## alpha-SnS in #62
r2SCAN+rVV10 results
theoretical density: 5.10 g/cm3
energy relative to competing phases: -87 meV/atom
cohesive energy E_c: 3.79 eV/atom
measured: density = 5.08 g/cm³ (orthorhombic), cohesive energy = 682 kJ/mol (heats of formation)

## Ba2FeGeO6 in #166
r2SCAN+U results
maximum local magnetic moment: 4.04 μ_B
magnetisation μ_0M: 0.00 T
FM stabilisation energy against the most favourable competing order: -26 meV per magnetic atom

## TiFeH4 in #123
GGA-PBEsol results
theoretical density: 4.98 g/cm3
density of states at the Fermi level: 0.27 per eV per atom

## LiRa2OsO6 in #225
r²SCAN results
maximum local magnetic moment: 0.45 μ_B
magnetisation μ_0M: 0.08 T
Fermi-level spin polarization magnitude: 92 %
FM stabilisation energy against the most favourable competing order: 18 meV per magnetic atom

## TlF in #194
r2SCAN+rVV10 results
formation energy: -1.75 eV/atom
measured: TlF (Pbcm): formation enthalpy = -324.6 kJ/mol (298 K)

## Rb2CrF4 in #139
r2SCAN+U results
volume: 17.8 Å³/atom

## LiBiHf2S6 in #12
r2SCAN+rVV10 results
volume: 22.1 Å³/atom

## Cs2RuCl7 in #225
r2SCAN+rVV10 results
volume: 30.3 Å³/atom